DFT results

compound, functional, remark, result
the gas-phase reaction WO2(OiPr)2 → WO2(OH)(OiPr) + propene, transition-state theory on ωB97M(2)//PBE0-D3(BJ), not checked against measurements, base-10 logarithm of the high-pressure limiting rate constant (in s⁻¹) at 200 °C -9.7; base-10 logarithm of the high-pressure limiting rate constant (in s⁻¹) at 300 °C -5.5; base-10 logarithm of the high-pressure limiting rate constant (in s⁻¹) at 400 °C -2.6
the reaction CHCHCHCHCH* + O* → CHCHCHCHC* + OH* on Ru(10-11), rev-vdW-DF2, this method missed its lab check, ΔE‡ from the separately adsorbed reactants 1.27 eV